{"compound": "tetragonal Bi2 O11 Si4", "space_group": "P4₂/m, No. 84", "method": "a learned potential, on slabs that it relaxed and DFT didn't", "area-weighted surface energy of the Wulff shape (MLIP-relaxed slabs, no DFT relaxation) [J m-2]": 0.60, "surface area share of the dominant form in the equilibrium morphology (slabs relaxed by ML potential, not DFT) [%]": 81, "flatness of the equilibrium crystal shape from slabs relaxed with a machine-learning potential rather than DFT": 1, "equilibrium crystal shape (ECS) elongation from MLFF-relaxed slabs without DFT relaxation": 2.48, "Wulff particle sphericity Ψ (surface slabs relaxed by a machine-learning force field, not DFT)": 0.77}
{"compound": "monoclinic Y₂Th₃N₆ (yttrium thorium nitride)", "space_group": "C2/m, No. 12", "method": "DFT (r2SCAN)", "formation energy per atom [eV per atom]": -1.68}
{"compound": "tetragonal intermetallic TaAu₂", "space_group": "I4/mmm, No. 139", "method": "DFT (r2SCAN)", "modulus of rigidity (G) [GPa]": 51, "E [GPa]": 139}
{"compound": "orthorhombic PbSn₃O₈ (lead tin oxide)", "space_group": "Cmmm, No. 65", "system": "(010) facet", "method": "r²SCAN+rVV10", "semilocal ionization energy [eV]": 7.99, "EA (semi-local DFT) [eV]": 7.07}
{"compound": "Li2Al2VO5", "space_group": "C2/m", "method": "r²SCAN+U", "bulk elastic modulus [GPa]": 164}
{"compound": "orthorhombic Ni₂RhSi₆ (nickel rhodium silicide)", "space_group": "Immm, No. 71", "system": "H interstitial (Hᵢ)", "method": "DFT (PBEsol)", "interstitial hydrogen binding energy [eV]": -1.28, "V(host + one H atom) − V(host) [Å3]": 3.6, "Δμ_tot of the cell upon incorporation of a single H atom [μ_B]": 0.00}
{"compound": "ScGe2", "space_group": "Cmcm", "method": "DFT (r2SCAN)", "volumetric mass density [g/cc]": 5.72, "E_hull (compound itself excluded from the hull) [meV per atom]": 21, "cohesive energy per atom [eV per atom]": 4.50, "total density of states (TDOS) at EF [per eV per atom]": 0.37}
{"compound": "rhombohedral Sr₄IrO₆ (strontium iridium oxide)", "space_group": "R3̄c, No. 167", "method": "hybrid DFT (HSE06)", "calculated band-gap energy [eV]": 1.41}
{"compound": "rhombohedral intermetallic TaW₂Mo₂", "space_group": "R3̄m, No. 166", "method": "DFT (r2SCAN)", "modulus of rigidity (G) [GPa]": 129, "E [GPa]": 335}
{"compound": "monoclinic As2 Mg2 O7", "space_group": "P2₁/c, No. 14", "method": "DFT (r2SCAN)", "calculated band-gap energy [eV]": 3.70}
{"compound": "tetragonal TlCl (thallium chloride)", "space_group": "I4₁/amd, No. 141", "experimental value": "TlCl (Pm-3m): formation enthalpy -204.9 kJ/mol (298 K)", "method": "r²SCAN+rVV10", "formation energy per atom [eV per atom]": -1.19}
{"compound": "Zr2Fe3Al", "space_group": "R-3m", "method": "DFT (r2SCAN)", "formation energy per atom [eV per atom]": -0.29}
{"compound": "orthorhombic TiMo₂B₄ (titanium molybdenum boride)", "space_group": "Immm, No. 71", "method": "DFT (r2SCAN)", "volumetric mass density [g/cc]": 7.06, "E_hull (compound itself excluded from the hull) [meV per atom]": 25, "cohesive energy per atom [eV per atom]": 6.55, "total density of states (TDOS) at EF [per eV per atom]": 0.36}
{"compound": "rhombohedral ZrAl₈C₇ (zirconium aluminum carbide)", "space_group": "R3̄m, No. 166", "method": "DFT (r2SCAN)", "volumetric mass density [g/cc]": 3.48, "E_hull (compound itself excluded from the hull) [meV per atom]": 11, "cohesive energy per atom [eV per atom]": 5.80, "total density of states (TDOS) at EF [per eV per atom]": 0.06}
{"compound": "tetragonal intermetallic CsHf₂Ta₅Bi", "space_group": "P4/nmm, No. 129", "method": "r²SCAN+rVV10", "calculated band-gap energy [eV]": 0.00}
{"compound": "orthorhombic As16 In14 Li1 Mg1 Mn1", "space_group": "Fmm2, No. 42", "method": "r²SCAN+rVV10", "formation energy per atom [eV per atom]": -0.37}
{"compound": "Ba2PbTiO6", "space_group": "Fm-3m", "method": "hybrid DFT (HSE06)", "calculated band-gap energy [eV]": 2.95}
{"compound": "triclinic Li12 Mg1 Na3 O48 Si1 V15", "space_group": "P1, No. 1", "method": "DFT (r2SCAN)", "formation energy per atom [eV per atom]": -2.56}
{"compound": "Li2PbGeS4", "space_group": "I-42m", "system": "temperature: 300", "method": "PET-MAD, anharmonic (SCPH), on a structure that the potential relaxed and DFT didn't", "static ω_min in the supercell (SCPH, ML potential, T = 300 K) [1/cm]": 22, "SCPH static frequency of the lowest cell-doubling phonon at room temperature with an MLIP [1/cm]": 24, "static-limit frequency of the softest q = 0 optical phonon (if polar) at room temperature from SCPH with a machine-learned force field [1/cm]": 35, "anharmonicity score σ^A with quantum zero-point fluctuations at room temperature from SCPH using an MLIP": 0.28, "MLIP-based SCPH lattice vibrational free energy at room temperature [meV per atom]": -11.0, "temperature above which the structure is dynamically stable by SCPH with a machine-learning interatomic potential [K]": 0.0}
{"compound": "monoclinic In₄Nb₇Mo₅O₂₄ (indium niobium molybdenum oxide)", "space_group": "P2₁/m, No. 11", "method": "DFT (r2SCAN)", "formation energy per atom [eV per atom]": -2.18}
{"compound": "tetragonal Ge1 N31 Sc33", "space_group": "P4mm, No. 99", "method": "DFT (r2SCAN)", "bulk elastic modulus [GPa]": 198}
{"compound": "monoclinic Sc₃Mg₁₂Si (scandium magnesium silicide)", "space_group": "P2₁/m, No. 11", "method": "DFT (r2SCAN)", "formation energy per atom [eV per atom]": -0.09}
{"compound": "pyrochlore Cd₂Ta₂O₇(331) surface", "method": "DFT (r2SCAN)", "surface energy σ [J m-2]": 1.45}
{"compound": "AcSCl", "space_group": "Pbca", "method": "r²SCAN+rVV10", "modulus of rigidity (G) [GPa]": 19, "E [GPa]": 49}